r2SCAN+rVV10 gives In₄GeSb₂Po in #121 an In–Ge nearest-neighbor distance of 2.61 Å, an In–Sb nearest-neighbor distance of 2.83 Å and an In–Po nearest-neighbor distance of 3.00 Å.
r²SCAN gives Ca₂Zn in #140 an occupation n_3d per Zn atom of 10 and an occupied Zn 3d band center relative to the Fermi level of -7.25 eV.
r²SCAN gives Cu6ZnIn in Pmm2 a CIELAB lightness L* of 91, an a* (CIELAB colour) of 2, a colour coordinate b* of 23 and a metric chroma C*_ab of 24.
r2SCAN+rVV10 shifted to the HSE06 gap predicts that NaNdGa4Se8 in Fddd (remark: 4f levels left out) has a calculated absorption onset relative to the band gap of 0.52 eV, an energy at which direct absorption first reaches 10 per micrometre of 3.50 eV, an α_dir(589 nm) of 0.00 per μm and an ideal solar cell efficiency for a 0.5 μm thick absorber with direct absorption only of 4.9 %.
r2SCAN+U+rVV10 gives Rb2LiCrI6 in C2/m an enthalpy of formation of -1.18 eV/atom.
r2SCAN+rVV10 gives CsLaIn₂Cl₆ in #146 a V/N of 34.1 Å³/atom.
r²SCAN gives VPtGa in #65 a mean ε2 over 800–2500 nm (interband only, no Drude term) of 25.
r²SCAN gives CaPd₄CuGa₂ in #166 a DOS at the Fermi level of 0.45 per eV per atom.
r2SCAN+rVV10 gives ordered Cs₀.₅Rb₀.₅CuS in #11 a splitting of the top two valence bands of 0.01 eV.
r2SCAN+U predicts that Ra₂PtPuO₆ in #225 has a convex hull distance ΔE_hull of 0.0 meV per atom and a D_calc of 10.67 g/cm3.
r2SCAN + spin-orbit coupling predicts that Cs(NH₃)OH in #14 has a r²SCAN energy gap with spin-orbit interaction of 4.90 eV.
r2SCAN+U predicts that ZnVO(PO4) in C2/c has an enthalpy of formation of -2.36 eV/atom.
r²SCAN predicts that RaTiO₃ in #221 has an occupation n_3d per Ti atom of 2.0, a centre of gravity of the occupied Ti 3d states with respect to the top of the valence band of -2.79 eV, an occupation n_2p per O atom of 5.1 and a centre of gravity of the occupied O 2p states with respect to the top of the valence band of -1.91 eV.
r2SCAN+U+rVV10 predicts that SrMnInBr5 in C2/c has a V/N of 35.8 Å³/atom.
r2SCAN+rVV10 gives Ca₅Sb₂As₂ in #64 a bulk modulus of 48 GPa.
r²SCAN gives DyAl2Si2 in P-3m1 (remark: metallic, and in good metals electrons carry most of the heat) a ratio of bulk to shear moduli (K/G) of 1.80, a longitudinal sound velocity of 5.69 km s⁻¹, a transverse acoustic velocity of 3.22 km s⁻¹, a mean acoustic wave velocity of 3.58 km s⁻¹, a θ_Debye of 393 K and a κ_ph,min of 0.92 W/mK.
r²SCAN gives CuAu₃F₉ in #20 an average volume of copper atoms by Bader partitioning of 9.2 Å³, an average volume of gold atoms by Bader partitioning of 19.2 Å³ and an average volume of fluorine atoms by Bader partitioning of 13.6 Å³.
r2SCAN+rVV10 predicts that CdGa2I2Br2 in C2/m has an effective electron mass in the b direction of 0.46 m0, an electron mass 10° off the c-axis of 0.72 m0 and an electron mass in a direction 10° away from the perpendicular to the b–c plane of 1.9 m0.
r²SCAN predicts that the 119Sn nuclear gamma resonance (NGR) spectrum of Mg₂In₃Sn₄ in #12 has an average isomer shift relative to CaSnO₃ or SnO₂ of 2.42 mm/s.
r2SCAN+U predicts that CuNiCoF₆ in #15 has a saturation magnetisation μ_0M_s of 0.46 T.
r²SCAN gives Ba(N3)Cl in P21/m a modulus of the chlorine nuclear quadrupole coupling e²Qq/h of 1.95 MHz and a Cl NQR frequency ν_NQR (highest line) of 1.10 MHz.
r²SCAN gives ScNiGa₃ in #62 an occupation n_4p per Ga atom of 2.3 and an occupied Ga 4p band center relative to the Fermi level of -3.63 eV.
r²SCAN predicts that YHfAl4 in F-43m has an occupation n_4d per Y atom of 2.3, an occupied Y 4d band center relative to the Fermi level of -2.12 eV, an occupation n_5d per Hf atom of 3.1, an occupied Hf 5d band center relative to the Fermi level of -1.73 eV, an occupation n_3p per Al atom of 2.3 and an occupied Al 3p band center relative to the Fermi level of -3.54 eV.
r²SCAN predicts that KLiCN₂ in #13 has a splitting of the top two valence bands of 0.09 eV.